Formula & Case & Theory & Remark & Result \\
\hline
the reaction CN* → C* + N* on Mo(110) precovered with 10.7 O per nm² & 1.12 nm² cell & harmonic transition-state theory on r²SCAN+rVV10//rev-vdW-DF2 & the same calculation in rev-vdW-DF2 missed its lab check on clean surfaces' barriers; the layer has a lower arrangement that the search missed; the barrier may be far too high, as the path may not begin at the reactant's lowest pose; the surface itself rearranges; the layer rearranges into a higher form than its reference, and a lower one may exist & log10 of the forward rate coefficient in s⁻¹ at 200 °C -3.6; log10 of the forward rate coefficient in s⁻¹ at 300 °C -0.7; log10 of the forward rate coefficient in s⁻¹ at 400 °C 1.3 \\
SnO$_{2}$ (rutile) (301)[010] STGB & - & PBEsol & from thin grains and few k-points, so it can be tenths of an eV off & position of the highest occupied level relative to the bulk valence band edge -0.05 eV; lowest empty level relative to the bulk CBM 0.04 eV \\